reaction Mo(N(CH3)2)4* + O* → Mo(CH3NCH2)(N(CH3)2)3* + OH* on Mo(111)
functional: r2SCAN+rVV10//rev-vdW-DF2
remark: the same calculation in rev-vdW-DF2 missed its lab check
activation barrier with respect to the separately adsorbed reactants: 0.69 eV

step in which adsorbed AlH3Cl and adsorbed TiCl3 react to give adsorbed TiHCl3 and adsorbed AlH2Cl on Al-terminated Al3Ti(110)
functional: rev-vdW-DF2
remark: this method missed its lab check; the saddle is only one stage's, and another may be higher; DFT didn't follow the whole path
activation barrier with respect to the separately adsorbed reactants: 0.53 eV

formation of TiCpCl2* and AlH2Cl* from TiCpCl3* and AlH2* on the Al-terminated γ-TiAl(110) slab
functional: optB88-vdW//rev-vdW-DF2
remark: the same calculation in rev-vdW-DF2 missed its lab check
activation barrier with respect to the separately adsorbed reactants: 0.31 eV

elementary step Ta(CH3O)5(ads) + H(ads) → Ta(CH3O)4(ads) + CH3OH(ads) on the Al-terminated (110) surface of Al3Ta
functional: rev-vdW-DF2
remark: this method missed its lab check
activation barrier with respect to the separately adsorbed reactants: 1.67 eV

reaction Cu(Me-amd)* + O* → Cu(CH3NC(CH3)NCH2)* + OH* on Cu(111), Me-amd: N,N'-dimethylacetamidinate
functional: RPBE//rev-vdW-DF2
activation barrier with respect to the separately adsorbed reactants: 0.76 eV

the reaction Sc(C2H5)Cp2* + H* → ScCp2* + C2H6* on Al/Sc-terminated Al3Sc(111)
functional: rev-vdW-DF2
remark: this method missed its lab check
activation barrier with respect to the separately adsorbed reactants: 0.99 eV

conversion of CH* + O* to OH* + C* on the Ru(10-15) slab
functional: rev-vdW-DF2
remark: this method missed its lab check
activation barrier with respect to the separately adsorbed reactants: 1.18 eV

NH3* + O* → NH2* + OH* on Si-terminated tetragonal MoSi2(112)
functional: rev-vdW-DF2
remark: this method missed its lab check; the surface itself rearranges; the barrier may be too low, as DFT didn't follow the whole path; a lower minimum lies just before the saddle
activation barrier with respect to the separately adsorbed reactants: 0.20 eV

the reaction N2H4* + F* → NH2NH* + HF* on W(110)
functional: r2SCAN+rVV10//rev-vdW-DF2
remark: the same calculation in rev-vdW-DF2 missed its lab check; a lower minimum lies just before the saddle
activation barrier with respect to the separately adsorbed reactants: 0.90 eV

reaction Rh(chd)* + O* → Rh(cyclo[CH2CHCHCHCHCH])* + OH* on Rh(211), chd: 1,3-cyclohexadiene
functional: rev-vdW-DF2
remark: this method missed its lab check
activation barrier with respect to the separately adsorbed reactants: 1.28 eV

the reaction Ti(CH3CH(CH3)O)2* + H* → Ti(CH3CH(CH3)O)* + CH3CH(CH3)OH* on Si-terminated C54-TiSi2(111)
functional: optB88-vdW//rev-vdW-DF2
remark: the same calculation in rev-vdW-DF2 missed its lab check; the saddle is only one stage's, and another may be higher; DFT didn't follow the whole path
activation barrier with respect to the separately adsorbed reactants: 1.31 eV

CoCl2* + Si(CH3)3* → CoCl* + SiCl(CH3)3* on Co(0001)
functional: r2SCAN+rVV10//rev-vdW-DF2
remark: the same calculation in rev-vdW-DF2 missed its lab check; the saddle is only one stage's, and another may be higher; DFT didn't follow the whole path
activation barrier with respect to the separately adsorbed reactants: 1.74 eV

*C2H2 + *O → *CHC + *OH on Ni(111)
functional: r2SCAN+rVV10//rev-vdW-DF2
remark: the same calculation in rev-vdW-DF2 missed its lab check
activation barrier with respect to the separately adsorbed reactants: 1.49 eV

adsorbed SiCl + adsorbed H → adsorbed HCl + adsorbed Si over Ir(111)
functional: rev-vdW-DF2
remark: this method missed its lab check
activation barrier with respect to the separately adsorbed reactants: 1.82 eV

Ir(CH3CH(CH2)CH3)(CO)3(ad) + H(ad) → Ir(CO)3(ad) + CH3CH(CH3)CH3(ad) (IrAl(110) slab, Al/Ir termination)
functional: RPBE//rev-vdW-DF2
activation barrier with respect to the separately adsorbed reactants: 0.97 eV

reaction Ni(Me-amd)2* + H* → Ni(Me-amd)* + HMe-amd* on Ni/Si-terminated NiSi(111), HMe-amd: N,N'-dimethylacetamidine, Me-amd: N,N'-dimethylacetamidinate
functional: rev-vdW-DF2
remark: this method missed its lab check
activation barrier with respect to the separately adsorbed reactants: 1.67 eV

reaction Hf(N(CH3)2)(NH2)* + H* → Hf(NH2)* + HN(CH3)2* on Hf/N-terminated HfN(100)
functional: r2SCAN+rVV10//rev-vdW-DF2
remark: the same calculation in rev-vdW-DF2 missed its lab check; the program warned about an electronic state; the saddle is only one stage's, and another may be higher; DFT didn't follow the whole path
activation barrier with respect to the separately adsorbed reactants: 2.91 eV

reaction of an adsorbed hydrogen atom with Ir(CH2CHCH2)* to yield CH3CHCH2* and an adsorbed iridium atom on the Si-terminated IrSi(011) facet (unit cell with b < a < c)
functional: r2SCAN+rVV10//rev-vdW-DF2
remark: the same calculation in rev-vdW-DF2 missed its lab check; the saddle is only one stage's, and another may be higher; the barrier may be far too high, as the path may not begin at the reactant's lowest pose; DFT didn't follow the whole path
activation barrier with respect to the separately adsorbed reactants: 2.10 eV